{"compound": "NH2/NH-terminated amorphous Si3N4 (4.3 NH2/nm², 4.3 NH/nm²)", "system": "reaction N-H* + Ru(EtCp)2 → N-Ru(EtCp)* + EtCpH (Ru(EtCp)2 = bis(ethylcyclopentadienyl)ruthenium) at a full inhibitor layer of methanesulfonic acid (bound by MeSO3H + NH2* → CH3SO3* + NH3; 3.4 per nm²), less one molecule per cell,, slab cell with a surface area of 1.16 nm²", "method": "rev-vdW-DF2//r2SCAN+rVV10", "remark": "not checked against measurements; its edge-sharing tetrahedra may be unusually reactive; one patch of a glass that a learned potential made; the slab has a lower form", "ΔE, separated reactants → adsorbed products [eV]": 1.25}
{"compound": "amorphous HfO2 on an amorphous In3GaZn2O8 substrate", "system": "In atom (bonded to 4 O at 2.06 to 2.20 Å and 1 N at 2.20 Å; bonded to the added N; 3.1 Å into the amorphous In3GaZn2O8 from the interface) at N on O's site with added H (charge 0; 2.4 Å into the amorphous In3GaZn2O8 from the interface) in a stack", "method": "HSE06", "remark": "one small model of the interface; a lower structure may be missing", "In IAO charge (ground state) [e]": 1.16}
{"compound": "bare molybdenum(110)", "system": "reaction Hacac → C5H7O2* + H* (by C-H scission; Hacac = acetylacetone (enol)), slab cell with a surface area of 1.12 nm²", "method": "r2SCAN+rVV10", "remark": "this method missed its lab check on barriers", "activation barrier from the adsorbed state [eV]": 0.21, "transition-state energy relative to the separated reactants [eV]": -2.71}
{"compound": "(2×1) Si(100) with H on every dimer atom, one each", "system": "etch step (*Si)2(*SiH)Si(OH) + H2O(g) + NH3(g) → (*Si)2Si(OH)2 + *SiH2 + NH3(g) (H2O breaking the Si-Si dimer bond, with NH3 as the proton's relay), A = 1.18 nm² per surface cell", "method": "HSE06-D3(BJ)//r2SCAN+rVV10", "remark": "r2SCAN+rVV10 missed its lab check on barriers; a higher saddle may lie on the way; a lower path may exist; the saddle covers only part of the step", "activation energy from the adsorbed state [eV]": 0.87, "transition-state energy relative to the separated reactants [eV]": -0.06, "barrier for the reverse step, starting from the adsorbed products [eV]": 1.50}
{"compound": "system of one Se atom and an unsupported graphene layer with one vacant C site", "system": "as landed", "method": "r2SCAN+rVV10", "ω_max of the guest (harmonic, fixed sheet) [cm⁻¹]": 298, "2nd highest harmonic wavenumber of the guest with the sheet frozen [cm⁻¹]": 298, "3rd highest guest harmonic frequency in the rigid-membrane approximation [cm⁻¹]": 264}
{"compound": "(100) surface of β-ZrF4 with one ZrF4 unit added", "system": "reaction Zr* + 4 F* + 2 PMe3(g) → ZrF4(PMe3)2(g) at the added Zr atom (originally bonded to 6 F), A = 1.54 nm² per surface cell", "method": "HSE06-D3(BJ)//r2SCAN+rVV10", "remark": "not checked against measurements", "overall ΔE per removed atom [eV]": 0.00}
{"compound": "single gas-phase pair of neutral C and Kr atoms", "system": "vs. Ecm, classical scattering on the repulsive part of V(r), lowest state found", "method": "scalar-relativistic Hartree-Fock", "remark": "not checked against measurements", "σm at 100 eV [Å²]": 2.62, "σm at 300 eV [Å²]": 1.44, "σm at 1000 eV [Å²]": 0.634, "σm at 3000 eV [Å²]": 0.268}
{"compound": "single gas-phase pair of neutral K and Pb atoms", "system": "spin-polarized (unrestricted), lowest state found", "method": "scalar-relativistic r2SCAN", "S² expectation value at an internuclear distance of 2.2 Å": 3.76, "S² expectation value at an internuclear distance of 2.4 Å": 3.76, "S² expectation value at an internuclear distance of 2.6 Å": 3.76, "S² expectation value at an internuclear distance of 2.8 Å": 3.76}
{"compound": "Si–O bond cleavage in SiH3–OSiH3 (HSQ cluster model) by HF in aqueous solution", "system": "with 3 extra explicit water molecules and 1 M etchant, via an associative route", "method": "PBE0-D3(BJ)/SMD//B3LYP-D4", "remark": "this method missed its lab check; no saddle was found, so a constrained structure stands in for it", "G(TS3, Si-O breaking) − ΣG(isolated reactants) at 25 °C [kJ/mol]": 30.5}
{"compound": "a free-standing (0001) film of 4 cation layers cut from wurtzite (P63mc) AlN", "system": "bare, faces named by its polarization as cut", "method": "r2SCAN+rVV10", "remark": "not checked against measurements; the film left that phase as it relaxed, and what it became depends on the search", "effective coordination number CN_eff for cation plane 1, starting from the surface with positive polarization charge": 3.4, "effective coordination number CN_eff for cation plane 2, starting from the surface with positive polarization charge": 3.4, "effective coordination number CN_eff for cation plane 3, starting from the surface with positive polarization charge": 3.4, "effective coordination number CN_eff for cation plane 4, starting from the surface with positive polarization charge": 3.4}
{"compound": "gaseous Sn(nBu)Cl3⁻", "system": "doublet, anion of: butyltrichlorotin", "method": "ωB97X-D3(BJ)", "distance between the central Sn atom and a coordinating C atom [Å]": 2.159, "length of the shortest bond between central Sn and ligand Cl [Å]": 2.409, "max. central atom-ligand distance d(Sn-Cl) [Å]": 2.533, "smallest angle subtended at tin by its carbon and chlorine neighbours [degrees]": 95, "largest C–Sn–Cl bond angle [degrees]": 99, "narrowest Cl–Sn–Cl angle [degrees]": 101}
{"compound": "zinc-blende Si0.5Ge0.5", "system": "P at the Si position adjacent to the H interstitial (P_Si–H_i), an ordered alloy, charge 0, atom: Ge with 1 P at 2.38 Å and 3 Si at 2.40 Å, 2.4 Å from the defect", "method": "r2SCAN ΔSCF", "remark": "such values missed their lab check; one k-point can split like atoms by about 0.3 eV", "Ge 2p XPS chemical shift relative to the defect-free host [eV]": 0.22, "initial-state term of ΔEB(Ge 2p) (defective minus perfect crystal) [eV]": 0.26, "core-hole screening component of the germanium 2p XPS chemical shift vs. the defect-free crystal [eV]": -0.04}
{"compound": "single interstitial Li atom in a-MgSiO3", "system": "q = +1 e, Fermi level in mid-gap, arithmetic mean over the global-minimum sites of the cells", "method": "HSE06 on r2SCAN geometries", "remark": "not checked against measurements; a learned potential made the glass; the glass settled further in some cells", "solution energy relative to an isolated Li atom [eV]": -4.23}
{"compound": "tetragonal WSi2", "space_group": "I4/mmm", "system": "vacancy-assisted Cu migration, replacing silicon, with a silicon-site vacancy as its partner", "method": "optB86b-vdW on r2SCAN geometries", "remark": "not checked against measurements; activation energies built on it missed their lab check", "activation energy for migration within the (001) plane [eV]": 0.61, "upper bound on the migration barrier for three-dimensional diffusion [eV]": 1.67, "peak energy of the highest impurity–vacancy exchange step, measured from the most strongly bound impurity–vacancy pair [eV]": 0.61}
{"compound": "a parallel bilayer of WS2 in AbA BcB stacking", "system": "at -2% biaxial strain, sites lettered from the bottom, anions in capitals", "method": "optB86b-vdW", "remark": "not checked against measurements", "change in electrostatic potential from the bottom vacuum to the top vacuum [mV]": -50.1, "in-plane rigid-layer mode frequency [cm⁻¹]": 16.7, "ω_LBM (rigid layers) [cm⁻¹]": 28.7, "energy splitting of the two highest occupied bands at K [meV]": 56, "⟨φ⟩_top − ⟨φ⟩_bottom (layer averages of the electrostatic potential at the atoms) [mV]": -48.6}
{"compound": "bare tungsten(110)", "system": "reaction Mo(CO)6 → Mo(CO)5* + CO* at a full inhibitor layer of benzaldehyde (bound by benzaldehyde → C7H5O* + ½ H2; 2.0 per nm²), less one molecule per cell,, slab cell with a surface area of 1.48 nm²", "method": "optB88-vdW//r2SCAN+rVV10", "remark": "not checked against measurements", "ΔE, separated reactants → adsorbed products [eV]": -4.92}
{"compound": "monoclinic HfO2", "system": "Mg at the Hf position (Mg_Hf), charge -1, spin 1/2, about C1 symmetry, nucleus: Hf with 7 O at 2.03 to 2.22 Å, 2.16 Å from the atom with the most spin", "method": "r2SCAN on HSE06 geometries", "remark": "this charge is never the stable one", "∫(ρ↑ − ρ↓) dV over the atom's Voronoi cell [electrons]": -0.013}
{"compound": "a-InGaZnO4 at a low density of 5.24 g/cm³", "system": "O atom (bonded to 1 Ga and 2 Zn; 2.36 Å from the defect) at interstitial H (charge +1; as a hydroxyl; nearest metals Zn at 2.6 Å, In at 2.6 Å, In at 2.7 Å, Zn at 2.9 Å and Zn at 3.1 Å)", "method": "r²SCAN", "remark": "such values missed their lab check; a learned potential made the glass", "NQCC C_Q for ¹⁷O [MHz]": 4.90, "asymmetry parameter η of the electric field gradient tensor": 0.55}
{"compound": "a single Mo adatom on Ru(0001)", "method": "r2SCAN+rVV10", "shortest distance to an Ru atom at the transition state of the lowest-barrier hop [Å]": 2.26, "elevation above the unadsorbed surface's outermost atom at the activated state of the easiest hop [Å]": 1.74, "Bader charge in the transition state (TS) of the easiest hop [e]": 0.50, "magnitude of the adatom's Hirshfeld spin moment at the transition state of the lowest-barrier hop [Bohr magnetons]": 0.00}
{"compound": "[CdCl4]2− in water", "system": "singlet, tetrahedral structure", "method": "ωB97M-V/SMD//B3LYP-D4 with no outer waters", "Cd IAO atomic charge [e]": 1.41, "mean IAO charge of the coordinated chlorine atoms [e]": -0.85}
{"compound": "gaseous Al(SH)⁻", "system": "doublet, anion of: (sulfanyl)aluminium", "method": "ωB97X-D3(BJ)", "remark": "more diffuse functions might bind the anion more", "ω_harm (mode 1 of 3, numbered by increasing wavenumber) [cm⁻¹]": 364, "ω_harm (mode 2 of 3, numbered by increasing wavenumber) [cm⁻¹]": 508, "ω_harm (mode 3 of 3, numbered by increasing wavenumber) [cm⁻¹]": 2718}
{"compound": "the reaction HI* → H* + I* on Cu(111)", "method": "RPBE//rev-vdW-DF2", "remark": "not checked against measurements", "reaction energy with each species adsorbed separately [eV]": -1.44}
{"compound": "an isolated pair of neutral He and F atoms", "system": "lowest electronic state found, the interaction energy over the bare nuclei's repulsion", "method": "scalar-relativistic r2SCAN", "remark": "not checked against measurements", "screening function at r = 2 Å": 0.000369, "screening function at r = 2.2 Å": 0.000125}
{"compound": "MeCpH adsorbed on Rh(211)", "system": "MeCpH: 1-methylcyclopentadiene", "method": "optB88-vdW//rev-vdW-DF2", "remark": "the same calculation in rev-vdW-DF2 missed its lab check on binding energies", "ΔG_ads (harmonic approximation, 200 °C, 10 Pa) [eV]": -1.42, "ΔG_ads (harmonic approximation, 300 °C, 10 Pa) [eV]": -1.14, "ΔG_ads (harmonic approximation, 400 °C, 10 Pa) [eV]": -0.85}